DFT results

Crystal	Case	Theory	Remark	Shortest Co–Rh interatomic distance involving the solute [Å]	Q_Bader(Co solute) [e]	Local magnetic moment of the Co solute from Hirshfeld analysis [μ_B]	Cobalt solute atomic volume from Voronoi analysis [Å^3]
Co at the coincidence boundary between Rh (111) and Ti (0001)	minimum-energy site, one solute / 1.00 nm², 16:13 surface supercell match, θ = 13.9°, Ti strains 1.6% and 1.6%	r2SCAN	an idealized interface, with no sites tried inside the Ti; a lower structure may exist	2.61	0.46	2.13	13.4